According to r2SCAN+rVV10, the reaction O-SiHCl2* + H2O → O-SiCl2(OH)* + H2 (co-reactant's ligand exchange; following O-H* + SiHCl3 → O-SiHCl2* + HCl; the grafted Si is bonded to one O of the surface) on (101)-oriented alpha-cristobalite SiO$_2$ with a silanol number of 4.9 OH/nm2 (all single silanols) (slab area 1.63 nm² per cell) (remark: this method missed its lab check on barriers) has an activation barrier (from the adsorbed state) of 1.22 eV, a transition-state energy (relative to the separated reactants) of 0.51 eV and a reverse barrier (from the adsorbed products) of 1.78 eV.